| crystal | space group | system | method | remark | activation energy for NH3* dissociation (ML potential energies and geometries) [eV] | NH3 dissociation TS energy from a machine-learning potential on structures it optimized [eV] | machine-learned force field (MLFF) energy of side-by-side NH3 dissociation products at MLFF-optimized geometries [eV] |
|---|---|---|---|---|---|---|---|
| HfNbO4 | P21/c | (21-1) surface | PET-MAD, on structures that it relaxed and DFT didn't | on (21−1), N next to Hf, H to O | 0.52 | -0.79 | -0.90 |